According to LAK on r²SCAN geometries, an O atom (bonded to 2 In, 1 Ga and 1 Zn; 3.27 Å from the defect) at an O vacancy (charge +2; the missing O was bonded to 3 In and 1 Ga; nearest metals In at 2.1 Å, Ga at 2.3 Å, In at 2.5 Å, In at 3.0 Å and Ga at 3.3 Å) in a-InGaZnO$_4$ (remark: such values missed their lab check; a learned potential made the glass; includes a lasting rearrangement of the glass) has a quadrupole coupling C_Q of ¹⁷O of 1.29 MHz.

According to HSE06 on r²SCAN geometries, an O atom (bonded to 2 In, 1 Ga and 1 Zn; to 1 In, 1 Ga and 1 Zn without the defect; 3.13 Å from the defect) at an O vacancy (charge +2; the missing O was bonded to 4 In; nearest metals In at 2.0 Å, In at 2.3 Å, In at 2.4 Å, In at 2.4 Å and Ga at 3.3 Å) in amorphous In-Ga-Zn oxide (In:Ga:Zn = 3:1:2) (remark: such values missed their lab check; a learned potential made the glass; includes a lasting rearrangement of the glass; the sign means little, as η is near 1) has a quadrupole coupling C_Q of ¹⁷O of 2.49 MHz.

At the r2SCAN meta-GGA level, an O atom (bonded to 2 Ga and 2 Zn; to 2 Ga and 1 Zn without the defect; 2.56 Å from the defect) at an O vacancy (charge +2; the missing O was bonded to 2 Ga and 1 Zn; nearest metals Ga at 1.8 Å, Zn at 2.0 Å, Ga at 2.7 Å, Zn at 3.0 Å and Zn at 3.5 Å) in amorphous mixed oxide of indium, gallium and zinc in the atomic proportions 1:3:6 (remark: such values missed their lab check; a learned potential made the glass; includes a lasting rearrangement of the glass) shows a quadrupole coupling C_Q of ¹⁷O of -3.19 MHz and a field-gradient asymmetry η of 0.82.

At the r2SCAN meta-GGA level, an O atom (bonded to 1 In, 1 Ga and 1 Zn; 3.15 Å from the defect) at interstitial H (charge -1; as a hydroxyl; nearest metals Ga at 2.3 Å, In at 2.5 Å, In at 2.7 Å, In at 2.9 Å and Zn at 3.2 Å) in amorphous In-Ga-Zn oxide (In:Ga:Zn = 2:2:1) (remark: such values missed their lab check; a learned potential made the glass; metals trap two of the electrons, and in HSE06 such forms are almost never as stable as charge +1) shows a quadrupole coupling C_Q of ¹⁷O of -5.94 MHz and a field-gradient asymmetry η of 0.81.

According to r2SCAN meta-GGA, an O atom (bonded to 3 In and 1 Ga at 2.11 to 2.28 Å) in indium gallium oxide (amorphous, 1 In per 1 Ga) (melt-quench model no. 4, without defects) (remark: such values missed their lab check; a learned potential made the glass) has a quadrupole coupling C_Q of ¹⁷O of -2.46 MHz and a field-gradient asymmetry η of 0.23.

At the LAK on r²SCAN geometries level, an O atom (bonded to 1 In and 2 Ga; 3.61 Å from the defect) at an O vacancy holding two H (charge +2; as one H on metal and a hydroxyl; the missing O was bonded to 3 Ga; nearest metals Ga at 1.8 Å, Ga at 2.4 Å, Ga at 2.8 Å, Ga at 2.9 Å and Ga at 3.1 Å) in amorphous In-Ga-Zn oxide (In:Ga:Zn = 1:4:1) (remark: such values missed their lab check; a learned potential made the glass) shows a quadrupole coupling C_Q of ¹⁷O of 3.93 MHz.

According to LAK on r²SCAN geometries, an O atom (bonded to 2 Ga and 1 Zn; 3.35 Å from the defect) at an O vacancy (charge +2; the missing O was bonded to 1 In, 1 Ga and 1 Zn; nearest metals Zn at 2.4 Å, In at 2.9 Å, Ga at 3.2 Å, Ga at 3.3 Å and Ga at 3.4 Å) in amorphous mixed oxide of indium, gallium and zinc in the atomic proportions 1:3:2 (remark: such values missed their lab check; a learned potential made the glass) has a quadrupole coupling C_Q of ¹⁷O of 6.09 MHz.

At the r2SCAN meta-GGA level, an O atom (bonded to 4 In; 3.28 Å from the defect) at interstitial H (charge -1; as H on metal; nearest metals In at 1.9 Å, In at 1.9 Å, In at 3.0 Å, In at 3.1 Å and In at 3.4 Å) in amorphous In-Zn oxide (In:Zn = 2:1) (remark: such values missed their lab check; a learned potential made the glass; the structure isn't a minimum in HSE06; usually not the lowest form at this charge) shows a quadrupole coupling C_Q of ¹⁷O of 2.66 MHz and a field-gradient asymmetry η of 0.59.

At the r2SCAN meta-GGA level, an O atom (bonded to 3 In; to 3 In and 1 Zn without the defect; 2.25 Å from the defect) at an O vacancy (charge +2; the missing O was bonded to 4 In; nearest metals In at 1.7 Å, In at 2.1 Å, In at 2.3 Å, In at 2.5 Å and Zn at 3.2 Å) in amorphous In-Ga-Zn oxide (In:Ga:Zn = 5:1:6) (remark: such values missed their lab check; a learned potential made the glass; includes a lasting rearrangement of the glass) shows a quadrupole coupling C_Q of ¹⁷O of 4.61 MHz and a field-gradient asymmetry η of 0.59.

At the HSE06 on r²SCAN geometries level, an O atom (bonded to 2 In and 2 Ga at 1.85 to 2.28 Å) in amorphous mixed oxide of indium, gallium and zinc in the atomic proportions 2:3:1 (melt-quench model no. 2, without defects) (remark: such values missed their lab check; a learned potential made the glass; the sign means little, as η is near 1) shows a quadrupole coupling C_Q of ¹⁷O of 2.34 MHz.

According to LAK on r²SCAN geometries, an O atom (bonded to 2 In and 1 Ga; 3.20 Å from the defect) at an O vacancy (charge 0; the missing O was bonded to 2 In and 2 Zn; nearest metals In at 1.8 Å, In at 2.2 Å, Zn at 2.4 Å, Zn at 3.0 Å and Zn at 3.4 Å) in amorphous mixed oxide of indium, gallium and zinc in the atomic proportions 1:1:4 (remark: such values missed their lab check; a learned potential made the glass; it may ionize in a larger cell) has a quadrupole coupling C_Q of ¹⁷O of 4.18 MHz.

According to LAK on r²SCAN geometries, an O atom (bonded to 3 Ga; 3.36 Å from the defect) at interstitial H (charge -1; as H on metal; nearest metals Ga at 1.7 Å, In at 2.0 Å, Ga at 3.1 Å, Ga at 3.2 Å and Ga at 3.2 Å) in amorphous In-Ga oxide (In:Ga = 1:5) (remark: such values missed their lab check; a learned potential made the glass; usually not the lowest form at this charge; includes a lasting rearrangement of the glass) has a quadrupole coupling C_Q of ¹⁷O of 4.26 MHz.

According to HSE06 on r²SCAN geometries, an O atom (bonded to 2 In and 1 Zn; 3.87 Å from the defect) at interstitial H (charge +1; as a hydroxyl; nearest metals Ga at 2.5 Å, Zn at 2.6 Å, Zn at 2.6 Å, Ga at 2.7 Å and In at 2.7 Å) in amorphous mixed oxide of indium, gallium and zinc in the atomic proportions 1:1:2 (remark: such values missed their lab check; a learned potential made the glass) has a quadrupole coupling C_Q of ¹⁷O of 5.68 MHz.

According to r²SCAN with semicore states, an O atom (bonded to 4 Zn at 1.92 to 2.15 Å) in gallium zinc oxide (amorphous, 1 Ga per 5 Zn) (melt-quench model no. 1, without defects) (remark: such values missed their lab check; a learned potential made the glass) has a quadrupole coupling C_Q of ¹⁷O of 2.85 MHz.

According to r2SCAN meta-GGA, an O atom (neighbours In at 2.02 Å (which has 5 O), In at 2.04 Å (5 O), In at 2.15 Å (4 O); 3.19 Å from the defect) at an O vacancy (charge 0; the missing O was bonded to 2 In and 1 Ga; nearest metals In at 1.7 Å, In at 1.8 Å, Ga at 2.2 Å, In at 3.6 Å and Zn at 3.8 Å) in amorphous In-Ga-Zn oxide (In:Ga:Zn = 10:1:1) (remark: such values missed their lab check; a learned potential made the glass; it may ionize in a larger cell) has a quadrupole coupling C_Q of ¹⁷O of 4.42 MHz and a field-gradient asymmetry η of 0.47.

At the LAK on r²SCAN geometries level, an O atom (bonded to 1 In and 2 Ga; 1.80 Å from the defect) at interstitial H (charge +1; as a hydroxyl; nearest metals In at 2.6 Å, Ga at 2.6 Å, In at 2.6 Å, Ga at 2.6 Å and In at 2.9 Å) in amorphous mixed oxide of indium, gallium and zinc in the atomic proportions 2:1:1 (remark: such values missed their lab check; a learned potential made the glass; includes a lasting rearrangement of the glass) shows a quadrupole coupling C_Q of ¹⁷O of 4.10 MHz.